Calculated properties

the reactant complex of the gas-phase reaction HfCpCl3 + B(OH)(OSiH3)2 → Hf(OB(OSiH3)2)Cl3 + CpH, singlet; second reactant: a molecular model of boron's hydroxyl; surface modeled: silica by PW6B95-D3(BJ)//ωB97X-D3(BJ) (remark: not checked against measurements) -> relative enthalpy at 298 K (vs. separated reactants) -38.1 kJ mol⁻¹
gaseous Rh(NH2)2⁺, singlet, cation of: diamidorhodium by ωB97X-D3(BJ) (remark: a ground state's spin is unsure) -> Rh Hirshfeld charge 0.74 e, sum of Hirshfeld atomic charges within each amido ligand 0.13 e
F-terminated m-HfO₂(1̄11) (18.3 F nm⁻²), reaction Hf* + PMe3(g) → Hf(PMe3)* at a top Hf atom (originally bonded to already come out onto the surface, 6.3 Å from its site, and has 6 F), surface: rebuilt, cell area: 1.31 nm² by HSE06-D3(BJ)//r2SCAN+rVV10 (remark: not checked against measurements; a state may be metastable; the surface has many rebuilt forms, and lower ones may exist; the surface is metastable, as it has a lower form) -> reaction energy of the ligand's uptake -1.77 eV
amorphous In-Zn oxide (In:Zn = 1:2), Zn atom (bonded to 4 O at 1.92 to 2.03 Å), defect-free, quenched sample 2 by r2SCAN (remark: such values missed their lab check; a learned potential made the glass; the sign means little, as η is near 1) -> QCC C_Q for Zn-67 12.7 MHz, η (EFG) 0.96
hydroxylated m-ZrO₂(1̄11) slab with 4.5 bridge-bonded OH per nm² of surface, surface O atom (bonded to 2 Zr, and to Si of the adsorbate; 0.3 Å below the adsorbate-free surface's top heavy atom) beside the adsorbed product of the step O-H* + SiH2(NEt2)2 → O-SiH2(NEt2)* + HNEt2, 0.75 nm⁻² coverage by HSE06 ΔSCF on r2SCAN+rVV10 geometries (remark: its lab check passed, but had no case like this; the product may have lower forms) -> O 1s BE (vs. E_vac of the adsorbate-free surface, one-point calibration to experiment) 535.60 eV, oxygen 1s core-electron binding energy shift (ΔCEBE) from the same level in the substrate 0.97 eV
gas-phase reaction WO2Br2 + H2 → WO2HBr + HBr by r2SCAN-D4//PBE0-D3(BJ) (remark: not checked against measurements) -> single-step enthalpy of the transition state relative to separated reactants at 298 K 142.9 kJ mol⁻¹
FeB-type HfSi (No. 62), r²SCAN geometry, b < c < a setting by HSE06 -> resistivity–mean free path product for transport along a, constant-λ approximation 34.0 ×10⁻¹⁶ Ω m², product of bulk resistivity and electron mean free path for current along b, with constant mean free path 30.3 ×10⁻¹⁶ Ω m², product of bulk resistivity and electron mean free path for current along c, with constant mean free path 35.3 ×10⁻¹⁶ Ω m², product of bulk resistivity and electron mean free path ρ0λ (constant λ, conductivity averaged over directions) 33.1 ×10⁻¹⁶ Ω m²
the gas-phase reaction CH2NH → CH2N + H by rev-vdW-DF2//PBE0-D3(BJ) -> ΔrH(298 K) 365.7 kJ mol⁻¹